{"formula": "Ta2NbCN2", "sg": "Amm2", "case": "(010) surface, 13.7 Å film", "xc": "MACE-MPA-0 (machine-learned potential)", "surface energy γ [J/m^2]": 2.5}
{"formula": "ordered Cd₀.₅Hg₀.₅Te", "sg": "P3m1", "case": "(112̄0) surface plane, thickness t = 9.2 Å", "xc": "PBE", "remark": "doubtful: it includes the strain energy of another functional's geometry", "surface energy γ [J/m^2]": 0.1}
{"formula": "zinc-blende GaSb", "case": "(110) surface plane, thickness t = 8.6 Å", "xc": "PBEsol", "surface energy γ [J/m^2]": 0.6}
{"formula": "HgS", "sg": "P6₃mc", "case": "(101̄0) surface plane, thickness t = 11.0 Å", "xc": "PBE", "surface energy γ [J/m^2]": 0.2}